Simulation summary

aqueous conversion of [Fe(C6H4NO2)(H2O)4]²⁺ (octahedral, sextet, ligand bound by 1 carboxyl O and 1 ring N) to [Fe(C6H5NO2)(OH)(H2O)4]²⁺ (octahedral, sextet, ligand bound by 1 carboxyl O, protonated at ring N), balanced by liquid water; ligand, in any protonation state: picolinate
functional: LC-ωPBE-D3(BJ)/SMD//B3LYP-D4 with no outer waters
remark: not checked against measurements
standard-state Gibbs free energy change (25 °C): 10.9 kJ/mol

aqueous conversion of C8H5O4⁻ (singlet, protonated at carboxyl O) to C8H5O4⁻ (singlet, closed by a hydrogen bond from an acidic OH to another of its oxygens, protonated at carboxyl O), ligand, in any protonation state: phthalate
functional: ωB97M-V/SMD//B3LYP-D4 with 12 explicit outer waters and a learned potential's vibrations
remark: not checked against measurements; unsure by about 10 kJ/mol
standard-state Gibbs free energy change (25 °C): 2.0 kJ/mol

aqueous conversion of [WO2F3(H2O)]⁻ (distorted octahedral, singlet) to [WO2F3]⁻ (trigonal bipyramidal, singlet), balanced with H2O(l)
functional: LC-ωPBE-D3(BJ)/SMD//B3LYP-D4 with no outer waters
remark: not checked against measurements
standard-state Gibbs free energy change (25 °C): 1.0 kJ/mol

aqueous conversion of [Cu(CH4N2O)(H2O)5]²⁺ (octahedral, doublet, ligand bound by 1 carbonyl O) to [Cu(CH4N2O)(H2O)4]²⁺ (square pyramidal, doublet, ligand bound by 1 carbonyl O), balanced by liquid water; ligand, in any protonation state: urea
functional: LC-ωPBE-D3(BJ)/SMD//B3LYP-D4 with no outer waters
remark: not checked against measurements
standard-state Gibbs free energy change (25 °C): 1.5 kJ/mol

aqueous conversion of [La(H2PO4)(H2O)8]²⁺ (tricapped trigonal prismatic, singlet, ligand bound by 1 phosphoryl O, protonated at phosphoryl O ×2) to [La(H2PO4)(H2O)7]²⁺ (square antiprismatic, singlet, ligand bound by 1 phosphoryl O, protonated at phosphoryl O ×2), balanced by liquid water; ligand, in any protonation state: phosphate
functional: LC-ωPBE-D3(BJ)/SMD//B3LYP-D4 with no outer waters
remark: not checked against measurements
standard-state Gibbs free energy change (25 °C): -6.6 kJ/mol

aqueous conversion of [WO2(C2H5O2)(OH)(H2O)] (distorted octahedral, singlet, ligand bound by 1 alcohol O and 1 alcohol OH, protonated at coordinated alcohol O) to [WO2(C2H5O2)(OH)] (trigonal bipyramidal, singlet, ligand bound by 1 alcohol O and 1 alcohol OH, protonated at coordinated alcohol O), balanced by liquid water; ligand, in any protonation state: ethylene glycol
functional: r2SCAN-D4/SMD//B3LYP-D4 with no outer waters
remark: not checked against measurements
standard-state Gibbs free energy change (25 °C): 11.1 kJ/mol

aqueous-phase transformation of the distorted octahedral complex [Sc(OH)$_3$(H$_2$O)$_3$] into the trigonal bipyramidal complex [Sc(OH)$_3$(H$_2$O)$_2$] (both singlets), balanced with H2O(l)
functional: r2SCAN-D4/SMD//B3LYP-D4 with no outer waters
remark: not checked against measurements
standard-state Gibbs free energy change (25 °C): 12.9 kJ/mol

the aqueous conversion of [Ni(C4H3O6)(H2O)3]⁻ (octahedral, triplet, ligand bound by 1 alcohol O and 2 carboxyl O, protonated at alcohol O) to [Ni(C4H3O6)(H2O)3]⁻ (octahedral, triplet, ligand bound by 1 alcohol O, 1 alcohol OH and 1 carboxyl O, protonated at coordinated alcohol O), ligand, in any protonation state: L-tartrate
functional: ωB97M-V/SMD//B3LYP-D4 with 12 explicit outer waters and a learned potential's vibrations
remark: not checked against measurements; unsure by about 10 kJ/mol
standard-state Gibbs free energy change (25 °C): 9.0 kJ/mol

aqueous conversion of [Y(NH3)(H2O)7]³⁺ (square antiprismatic, singlet) to [Y(NH3)(H2O)8]³⁺ (tricapped trigonal prismatic, singlet), balanced with H2O(l)
functional: ωB97M-V/SMD//B3LYP-D4 with no outer waters
remark: not checked against measurements
standard-state Gibbs free energy change (25 °C): 16.0 kJ/mol

aqueous conversion of [Hf(C3H2O4)(OH)4]²⁻ (octahedral, singlet, ligand bound by 2 carboxyl O) to [Hf(C3H2O4)(OH)4(H2O)]²⁻ (octahedral, singlet, ligand bound by 1 carboxyl O), balanced by liquid water; ligand, in any protonation state: malonate
functional: PBE0-D3(BJ)/SMD//B3LYP-D4 with no outer waters
remark: not checked against measurements
standard-state Gibbs free energy change (25 °C): 32.6 kJ/mol

the aqueous conversion of [La(NH3)(H2O)7]³⁺ (square antiprismatic, singlet) to [La(NH3)(H2O)9]³⁺ (bicapped square antiprismatic, singlet), balanced by liquid water
functional: LC-ωPBE-D3(BJ)/SMD//B3LYP-D4 with no outer waters
remark: not checked against measurements
standard-state Gibbs free energy change (25 °C): 32.7 kJ/mol

aqueous conversion of [MoO2(C4H3O6)(OH)(H2O)]²⁻ (distorted octahedral, singlet, ligand bound by 1 alcohol O and 1 carboxyl O, protonated at alcohol O) to [MoO2(C4H3O6)(OH)]²⁻ (octahedral, singlet, ligand bound by 1 alcohol O, 1 alcohol OH and 1 carboxyl O, protonated at coordinated alcohol O), balanced by liquid water; ligand, in any protonation state: L-tartrate
functional: ωB97M-V/SMD//B3LYP-D4 with no outer waters
remark: not checked against measurements
standard-state Gibbs free energy change (25 °C): 1.1 kJ/mol